The recoil ejection of Hf from the surface of hydroxylated monoclinic HfO2(001), with 7.6 bridging OH per nm², then modified (OH replaced by F: 5.7 per nm²) (kick along the outward normal to the Hf atom, which has 4 Hf-O and 2 Hf-F bonds to the surface and lies 1.16 Å below the highest atom, 1.06 nm² cell at 0 K, one trajectory after a recoil of 21.52 eV) was studied in r2SCAN molecular dynamics (remark: may be off, as the trajectory didn't conserve energy well), where its net potential-energy increase ΔE<sub>p</sub> after 11.8 fs equals 2.26 eV, its net potential-energy increase ΔE<sub>p</sub> after 22.3 fs equals 4.19 eV, its net potential-energy increase ΔE<sub>p</sub> after 35.8 fs equals 6.31 eV, its net potential-energy increase ΔE<sub>p</sub> after 49.3 fs equals 8.17 eV, its net potential-energy increase ΔE<sub>p</sub> after 65.8 fs equals 10.43 eV and its net potential-energy increase ΔE<sub>p</sub> after 85.3 fs equals 11.23 eV.

Within CCSD(T)//ωB97X-D3(BJ), gaseous Zr(O)H2 (name: dihydridooxozirconium) is found to have an EA (adiabatic) of 1.39 eV.

Within HSE, a substitutional N impurity at the O site neighboring a substitutional Si impurity at the Y site (N<sub>O</sub>–Si<sub>Y</sub>) in cubic yttrium oxide [Ia-3] (charge +3, spin 1/2, on the Y site with 6 O at a mean 2.28 Å, about C1 symmetry, nucleus: O with 1 N at 1.38 Å and 3 Y at 2.30 to 2.55 Å, 1.38 Å from the atom with the most spin) is found to have a N<sub>p</sub>↑ − N<sub>p</sub>↓ in the atom's PAW sphere of 0.152 electrons.

Within r2SCAN + transition-state theory with a kT/h prefactor, a Ga dangling bond (backed by three As) near the interface of Al2O3 on In0.5Ga0.5As(110) (1.2 Å into the In0.5Ga0.5As from interface 1, the upper (110) face of In0.5Ga0.5As against Al2O3, total charge +1, reaction: Ga-H + H in a bond of the channel → bare Ga + H2) (remark: one path at one site in one model; the bonds that change differ from those named; the reactants have a lower arrangement; not checked against measurements) is found to have a log10(k<sub>f</sub>/s⁻¹) with zero-point energy correction at 125 °C of 4.7 and a log10(k<sub>f</sub>/s⁻¹) with zero-point energy correction at 400 °C of 8.3.

the gas-phase protolysis MoO2(acac)2 + CH3CH(CH3)OH → MoO2(CH3CH(CH3)O)(acac) + Hacac (Hacac: acetylacetone (enol), acac: acetylacetonate) was studied in PW6B95-D3(BJ)//ωB97X-D3(BJ) (remark: the same calculation in ωB97M-V missed its lab check on transition metals' reaction enthalpies), where its enthalpy change of the reaction at 298 K equals 20.4 kJ/mol.

Within r2SCAN with semicore states, an O atom (bonded to 1 In and 2 Ga at 1.92 to 2.06 Å) in In-Ga-O in the amorphous phase (In:Ga at. ratio 2:1) (defect-free, quenched sample 5) (remark: such values missed their lab check; a learned potential made the glass) is found to have a C_Q (e²qQ/h) of ¹⁷O of 6.20 MHz.

Within HSE, Pt on B's site in cubic BAs [F-43m] is found to have a d<sub>NN</sub>(Pt–As) at q = 0 of 2.29 Å, a Pt off-site displacement, q = 0 of 0.22 Å, a d<sub>NN</sub>(Pt–As) at q = -1 of 2.29 Å and a Pt off-site displacement, q = -1 of 0.17 Å.

Within r²SCAN, an extra F atom in amorphous Hf41Si11N48 (mean over cells, without zero-point energy) (remark: not checked against measurements; a most stable site has a host atom moved to another place, and a lower one may have been missed; for H in metallic glasses such barriers are mostly above the measured ones; a learned potential made the glass) is found to have a diffusion energy barrier of 2.79 eV.

Within HSE, an interstitial P atom (P<sub>i</sub>) in cadmium telluride (remark: a lower state may be missing; a charge may not be stable; this method missed its lab check on levels) is found to have a no-phonon line energy for hole trapping by the defect in charge state 0 of 0.91 eV and a Franck–Condon relaxation energy on hole trapping by the 0 charge state of 0.83 eV.

Within PBEsol on r2SCAN+rVV10 geometries, Ce dopant on the Hf site at the 180° (100) domain wall in orthorhombic Pca2_1 HfO<sub>2</sub> (with the tetragonal pattern reversed and the polar layers in register, charge 0, defect at (0, 0, 0) of the non-polar parent's cell, one defect per 51 Å² of wall, wall moving with oxygen crossing the cation plane) (remark: not checked against measurements) is found to have an easier-direction activation barrier for a domain-wall step across the defect of 0.013 eV, a domain-wall step barrier through the defect, harder direction of 0.239 eV, a ΔE<sub>barrier</sub> for the DW to pass the defect, overall, easier direction of 0.356 eV, an overall barrier to wall passage through the defect, higher-barrier direction of 0.396 eV and an E<sub>b</sub> of the pristine domain wall (same wall area) of 0.103 eV.

Cleavage on the (110) plane of Ir [Fm-3m] (cut between atomic planes 1.36 Å apart) was studied in RPBE on rescaled r2SCAN geometries (remark: not checked against measurements; may be of another magnetic state), where its relaxed work of separation W<sub>sep</sub> in the 1×1 surface cell (both surfaces combined) equals 5.31 J/m², its rigid W<sub>sep</sub> (both faces together, unrelaxed) equals 5.70 J/m² and its rigid-block cohesive strength estimated at the separation of maximum traction in r2SCAN equals 36.0 GPa.

Within ωB97X-D3(BJ), the protonolysis reaction NbBr<sub>5</sub> + HN(CH<sub>3</sub>)<sub>2</sub> → Nb(N(CH<sub>3</sub>)<sub>2</sub>)Br<sub>4</sub> + HBr in the gas phase is found to have a r(Nb–N) for the bond formed in the first product of 1.88 Å, a Mayer bond order of the new Nb-N bond in the first product of 1.31, a Nb Hirshfeld charge (first product) of 0.67 e, a r(H–Br) for the bond formed in the second product of 1.42 Å and a BO_Mayer(H–Br) of the new bond in product 2 of 0.99.

Within r²SCAN, a substitutional P impurity at the Si site neighboring an interstitial O atom (P<sub>Si</sub>–O<sub>i</sub>) in beta-silicon nitride (net spin 0 μB at charge +1 and 1 μB at charge 0, in a metastable form at charge +1) (remark: it has rearranged away from the named sites; the pair isn't bound at some charges; one charge would lose its carrier to a band) is found to have a configuration coordinate displacement ΔQ for the +1/0 transition of 3.88 amu^½ Å and a max. atomic displacement, +1/0 of 0.72 Å.

a metal-ferroelectric-metal stack of (111)-oriented Pca2_1 Hf<sub>0.5</sub>Zr<sub>0.5</sub>O<sub>2</sub> and Pt(111) electrodes at zero bias (6 cation planes thick, ordered alloy, fcc Pt strained to fit the film, abrupt single-domain model, polarization counted from cubic fluorite, with 1/2 O added for each outermost cation at its top interface, polarized toward the top interface) was studied in HSE06 band edges on the r2SCAN+rVV10 line-up (remark: this method missed its lab check; an electrode reconstructed; the film became distorted at an interface), where its electron injection barrier at the electrode from which the polarization points away equals 3.08 eV, its φ<sub>Bn</sub> at the interface where P points from the film into the electrode equals 4.01 eV, its Schottky barrier for holes Φ<sub>Bp</sub> (P away from the contact) equals 2.72 eV and its hole barrier height for polarization directed toward the interface equals 1.79 eV.

Within ωB97M-V//ωB97X-D3(BJ), the gas-phase fragmentation [SbCl<sub>2</sub>(NiPr<sub>2</sub>)]⁺ → [SbCl<sub>2</sub>]⁺ + NiPr<sub>2</sub> (remark: not checked against measurements; the ion is at best metastable) is found to have a ΔE of dissociation at 0 K of 2.96 eV.

BN [P63mc] (wurtzite structure, in shear on (0001) along [1-100], other stresses relaxed) was studied in GGA-PBEsol (remark: not checked against measurements; in r2SCAN an instability sets in before the peak; the crystal gives way abruptly), where its engineering shear strain γ at the ideal shear strength equals 29.8 %.

The etch reaction MgCl2(s) + 2 CH3SH(g) → Mg(SCH3)2(g) + 2 HCl(g) of MgCl<sub>2</sub> in its bulk form [R-3m] was studied in ωB97M-V//r2SCAN+rVV10 (remark: only r2SCAN+rVV10 has a lab check's verdict), where its overall reaction energy, normalised to the number of atoms removed equals 4.53 eV.

gaseous [AlI3]2 (name: aluminium triiodide dimer) was studied in binary-encounter-Bethe (BEB) theory on Hartree-Fock orbitals with an ωB97M-V threshold (remark: this method missed its lab check), where its total electron-impact ionization cross section at the peak equals 34.5 Å².

polar orthorhombic (Pca21) ZrO2 with Al on 12.5% of the cation sites and compensating vacancies on 3.12% of the O sites ((001) film at +2% biaxial strain, one quasi-random Zr28Al4O62 cell, single domain, axis 1 the long one and 3 along the polarization as counted from fluorite) was studied in GGA-PBEsol (remark: not checked against measurements; the polar phase is strongly distorted; a more distorted form of the stress-free polar phase is lower), where its piezoelectric modulus e<sub>33</sub> equals -2.57 C/m², its piezoelectric modulus e<sub>31</sub> equals -1.93 C/m², its piezoelectric modulus e<sub>32</sub> equals -1.37 C/m², its piezoelectric modulus e<sub>15</sub> equals 0.12 C/m² and its piezoelectric modulus e<sub>24</sub> equals 0.73 C/m².

Al-doped polar orthorhombic Hf<sub>0.75</sub>Zr<sub>0.25</sub>O<sub>2</sub> (Pca2₁) with Al on 6.25% of cation sites and charge-compensating vacancies on 1.56% of O sites (stress-free, one quasi-random Hf23Zr7Al2O63 cell, lowest unconstrained path found for polarization reversal in 32 formula units) was studied in r2SCAN+rVV10, where its transition-state cell volume normalised by the number of cation sites equals 33.13 Å3 and its calculated E<sub>gap</sub> (at the transition state) equals 4.2 eV.

Within PBE0-D3(BJ)/SMD//B3LYP-D4, the aqueous oxidation of the Si-Si bond of SiF-Si at a corner of a ten-atom cage cut from silicon and capped with H, as on a (111) face (a cluster model of silicon) by HO2⁻ (3 further explicit waters, etchant at 1 mol/L, multistep oxidation) (remark: this method missed its lab check) is found to have a largest free energy barrier at 25 °C measured from the reactants or any preceding on- or off-pathway minimum of 48.4 kJ/mol and a per-bond log10 TST rate (rate in s⁻¹) for 1 M etchant at T = 25 °C of 4.3.

Fe on Al's site in wurtzite AlN [P63mc] (net spin 5 μB at charge 0 and 4 μB at charge -1) was studied in HSE06 + one-dimensional multiphonon theory (remark: other routes probably dominate; such values missed their lab check badly, and real capture can be far faster), where its direct MPE electron capture cross section at 300 K (initial charge 0) equals 5.6e-24 cm², its direct MPE electron capture cross section at 150 K (initial charge 0) equals 5.8e-24 cm², its direct MPE electron capture cross section at 450 K (initial charge 0) equals 9.4e-24 cm², its C<sub>n</sub> (300 K, direct multiphonon capture, defect charge q = 0 before capture) equals 1.2e-16 cm³/s and its apparent activation energy for thermally activated electron capture, from σ<sub>n</sub>(T) near 300 K, capture at charge 0 equals 0.02 eV.

An O atom (bonded to 1 In and 2 Zn at 1.86 to 2.10 Å) in amorphous In-Ga-Zn oxide (In:Ga:Zn = 2:1:2) (defect-free, quenched sample 6) was studied in LAK on r2SCAN geometries (remark: such values missed their lab check; a learned potential made the glass), where its C_Q (e²qQ/h) of ¹⁷O equals 3.02 MHz.

Within LAK on r2SCAN geometries, an O atom (bonded to 1 Ga and 3 Zn; 3.38 Å from the defect) at interstitial H (charge -1; as H on metal; nearest metals Zn at 1.6 Å, Ga at 1.9 Å, Ga at 2.7 Å, Zn at 2.7 Å and Zn at 3.6 Å) in In-Ga-Zn oxide (amorphous, 1:3:2 metal atomic ratio) (remark: such values missed their lab check; a learned potential made the glass; usually not the lowest form at this charge) is found to have a C_Q (e²qQ/h) of ¹⁷O of -1.89 MHz.

Within PW6B95-D3(BJ)//ωB97X-D3(BJ), the oxidative addition reaction IrCl(CO)<sub>3</sub> + SiH<sub>2</sub>Cl<sub>2</sub> → Ir(SiH<sub>2</sub>Cl)Cl<sub>2</sub>(CO)<sub>3</sub> in the gas phase (remark: the same calculation in ωB97M-V missed its lab check on transition metals' reaction enthalpies) is found to have an enthalpy change of the reaction at 298 K of 25.9 kJ/mol.

B at interstitial positions of the Σ5 (310)[001] symmetric tilt grain boundary in fcc Cu (one B atom per 0.20 nm² of boundary, pulled along its normal at 0 K with the lateral lattice held, 40-site bicrystal 3.6 Å across at its narrowest with boundaries 12 Å apart) was studied in RPBE (remark: not checked against measurements; usually a few % past an instability), where its ideal tensile strength (ITS, max. normal stress) equals 14.3 GPa.

Within optB86b-vdW on r2SCAN geometries, vacancy-mediated Cu diffusion in OsAl [Pm-3m] (on Al's site, paired with a vacancy of Al) (remark: the same calculation in r2SCAN missed its lab check; an upper bound; a lower path may be missing) is found to have an activation energy for diffusion with a frozen-in vacancy concentration of 2.90 eV.

NaCl-type MgO with 8 Be substituted for Mg per 16 formula units (one quasi-random cell, stress-free, space group P1, pseudocubic axes a ≤ b ≤ c) was studied in LDA (remark: the same calculation in r2SCAN+rVV10 missed its lab check; the rock-salt cell is probably only metastable; the rock-salt cell is far from its ideal form), where its soft-mode wavenumber along c equals 186 cm-1, its fractional soft-mode contribution to ε<sub>ion</sub> along a equals 0.13 and its soft-mode fraction of the ionic dielectric tensor component ε<sub>ion</sub>,cc equals 0.14.

The recoil ejection of Mg from the surface of hydroxylated MgO(111), with 13.1 bridging OH per nm² (kick along the outward normal to the Mg atom, which has 6 Mg-O bonds to the surface and lies 2.02 Å below the highest atom, 0.91 nm² cell at 0 K, one trajectory after a recoil of 22.13 eV) was studied in r2SCAN molecular dynamics, where its net potential-energy increase ΔE<sub>p</sub> after 4.12 fs equals 1.59 eV, its net potential-energy increase ΔE<sub>p</sub> after 8.49 fs equals 3.81 eV, its net potential-energy increase ΔE<sub>p</sub> after 12.36 fs equals 3.86 eV, its net potential-energy increase ΔE<sub>p</sub> after 17.23 fs equals 3.98 eV, its net potential-energy increase ΔE<sub>p</sub> after 21.49 fs equals 5.76 eV and its net potential-energy increase ΔE<sub>p</sub> after 27.23 fs equals 9.90 eV.

An In atom (bonded to 7 O; to 6 O without the defect; 3.60 Å from the defect) at interstitial H (charge -1; as a hydroxyl; nearest metals In at 2.4 Å, Ga at 2.6 Å, In at 2.8 Å, Ga at 3.1 Å and Ga at 3.3 Å) in In-Ga-O in the amorphous phase (In:Ga at. ratio 1:1) was studied in r²SCAN (remark: such values missed their lab check, which had only other elements; a learned potential made the glass; metals trap two of the electrons, and in HSE06 such forms are almost never as stable as charge +1), where its ¹¹⁵In NMR quadrupolar coupling parameter C_Q equals 197 MHz and its quadrupolar asymmetry parameter η<sub>Q</sub> equals 0.34.

Within r²SCAN, an In atom (bonded to 6 O; 3.67 Å from the defect) at an O vacancy (charge +2; the missing O was bonded to 1 In and 2 Zn; nearest metals Zn at 2.0 Å, Zn at 2.1 Å, In at 2.3 Å, Zn at 3.2 Å and In at 3.6 Å) in In-Zn-O in the amorphous phase (In:Zn at. ratio 5:1) (remark: not checked against measurements; a learned potential made the glass; without the cell's charged background, about 0.2 eV higher per unit of positive charge; with the core hole its sign may differ) is found to have a ΔE<sub>B</sub>(In 1s, initial state) with respect to the pristine-film In average of -0.15 eV and a ΔE<sub>B</sub>(In 1s, initial state) with respect to the same site in the defect-free cell of 0.47 eV.

the gas-phase protolysis Ni(CH2CHCH2)Cp + CH3CH2OH → Ni(CH2CHCH2)(CH3CH2O) + CpH was studied in ωB97M-V//ωB97X-D3(BJ), where its Eckart tunnelling correction κ for the highest-energy TS at 100 °C equals 1, its Eckart tunnelling correction κ for the highest-energy TS at 200 °C equals 1, its Eckart tunnelling correction κ for the highest-energy TS at 300 °C equals 1 and its Eckart tunnelling correction κ for the highest-energy TS at 400 °C equals 1.